First-principles data

compound	case	functional	remark	result
amorphous In-Zn-O with In:Zn = 5:1	undefected host, quenched structure no. 7	HSE06 ΔSCF on r²SCAN geometries	such values missed their lab check; a learned potential made the glass	change in mean BE(O 1s) − mean BE(In 3d) vs. crystalline In2O3 -0.14 eV; change in mean BE(O 1s) − mean BE(Zn 2p) vs. crystalline ZnO -0.51 eV
amorphous In-Ga-O with In:Ga = 1:2	undefected host, quenched structure no. 5	HSE06 ΔSCF on r²SCAN geometries	such values missed their lab check; a learned potential made the glass	change in mean BE(O 1s) − mean BE(In 3d) vs. crystalline In2O3 0.06 eV; change in the average O 1s − Ga 2p binding energy difference relative to crystalline β-Ga2O3 -0.29 eV
amorphous In-Ga oxide (In:Ga = 3:1)	defect-free, quenched sample 5	HSE06 ΔSCF on r²SCAN geometries	such values missed their lab check; a learned potential made the glass	change in mean BE(O 1s) − mean BE(In 3d) vs. crystalline In2O3 -0.02 eV; change in the average O 1s − Ga 2p binding energy difference relative to crystalline β-Ga2O3 -0.39 eV